{"formula": "LaAuGa₂Al₄", "sg": "No. 123", "case": "mercury dopant on a gold site, 25% Hg doping", "xc": "HSEsol", "N(E) within ~0.4 eV of EF [states/eV per atom]": 0.215}
{"formula": "PtNi₃Si₅", "sg": "No. 156", "case": "neutral nickel vacancy defect (next to 4 Si), 36-atom simulation cell", "xc": "r2SCAN", "N(E) within ~0.4 eV of EF [states/eV per atom]": 0.265}
{"formula": "Ca₃Pd₂Au₇", "sg": "No. 12", "case": "zirconium dopant on a calcium site (20-fold site), sublattice concentration 1/9", "xc": "HSEsol", "N(E) within ~0.4 eV of EF [states/eV per atom]": 0.365}
{"formula": "AuGa", "sg": "No. 62", "xc": "PBEsol", "N(E) within ~0.4 eV of EF [states/eV per atom]": 0.249}
{"formula": "Ti2CoPd", "sg": "P4/mmm", "case": "Ta substituting for Ti, 1 in 16", "xc": "r2SCAN+rVV10", "remark": "doubtful", "N(E) within ~0.4 eV of EF [states/eV per atom]": 0.870, "spin polarization P close to the Fermi level [%]": 19.90, "M_tot per cell [μB]": 4.984, "maximum atom-resolved spin moment [μB]": 1.289}
{"formula": "ScIrCoB₂", "sg": "No. 119", "case": "neutral boron vacancy defect, 25-atom simulation cell", "xc": "OFR2", "N(E) within ~0.4 eV of EF [states/eV per atom]": 0.563}
{"formula": "TiMoB₄", "sg": "No. 191", "case": "neutral boron vacancy defect, 24-atom simulation cell", "xc": "r2SCAN", "N(E) within ~0.4 eV of EF [states/eV per atom]": 0.294}
{"formula": "La₃In₃Ga", "sg": "No. 2", "case": "neutral indium-on-gallium antisite, 28-atom simulation cell", "xc": "r2SCAN+SOC", "N(E) within ~0.4 eV of EF [states/eV per atom]": 0.780}
{"formula": "SnO", "case": "nitrogen dopant on an oxygen site in a sheet, 12.5% N doping", "xc": "PBEsol", "N(E) within ~0.4 eV of EF [states/eV per atom]": 0.252}
{"formula": "HfPd9Bi2", "sg": "P4/mmm", "xc": "BLYP", "N(E) within ~0.4 eV of EF [states/eV per atom]": 0.478}
{"formula": "Ba₈Bi₅Se", "sg": "No. 82", "case": "neutral bismuth vacancy defect (site 2 of 2), 28-atom simulation cell", "xc": "HSE12s", "N(E) within ~0.4 eV of EF [states/eV per atom]": 0.102}
{"formula": "Ir5Sn7", "sg": "I4mm", "xc": "HSE12s", "N(E) within ~0.4 eV of EF [states/eV per atom]": 0.295}